Computed values

compound  symmetry  case  functional  remark  isotropic hf interaction constant a of ⁶⁹Ga [MHz]  b(⁶⁹Ga) (axial hf term, A∥ = a + 2b) [MHz]
beta-Ga₂O₃  C2/m, no. 12  F–vacancy complex (F_O–V_Ga), charge -1, spin 1/2, on the Ga site with 4 O at a mean 1.84 Å and the O site with 3 Ga at a mean 1.91 Å, about Cs symmetry, nucleus: Ga with 6 O at 1.96 to 2.04 Å, part of the defect, 3.71 Å from the atom with the most spin  r²SCAN on HSE06 geometries  the isotropic part lacks core polarization; in a test radical the isotropic part was over 25% off the all-electron value  -4.77  0.38
wurtzite GaN  P6₃mc, no. 186  H–N complex (Hᵢ–Nᵢ), charge +1, spin 1/2, about C1 symmetry, nucleus: Ga with 4 N at 1.95 to 1.97 Å, 2.91 Å from the atom with the most spin  PBEsol on HSE06 geometries  the isotropic part lacks core polarization  -9.18  0.98
zinc-blende GaAs  F-43m  interstitial H, charge 0, spin 1/2, about C3v symmetry, nucleus: Ga with 4 As at 2.43 to 2.46 Å, 6.8 Å from the atom with the most spin, mean of 3 alike  r²SCAN on HSE06 geometries  this charge is never the stable one; the isotropic part lacks core polarization; in a test radical the isotropic part was over 25% off the all-electron value  69.6  2.12
InGaZnO₄  P2/m, no. 10  W–vacancy complex (W_In–V_Zn), Ga and Zn ordered in rows, charge +2, spin 1/2, on the In site with 6 O at a mean 2.19 Å, about C1 symmetry, nucleus: Ga with 5 O at 1.87 to 2.18 Å, 1.87 Å from the atom with the most spin  DD-PBE0 on HSE06 geometries  not fully relaxed; the isotropic part lacks core polarization  -101  -0.71
α-quartz SiO₂  P3₂21, no. 154  Ga–N complex (Ga_Si–N_O), charge 0, spin 1, about C1 symmetry, nucleus: Ga with 3 O at 1.76 to 1.77 Å and 1 N at 2.00 Å, part of the defect, 2.0 Å from the atom with the most spin  HSE06  the isotropic part lacks core polarization  -45.5  1.11